compound, space group, case, method, net spin moment [μ_B/atom]
Rb2IrO2F4, C2/m, "(110) surface, 20.7 Å film", HSE, 0.11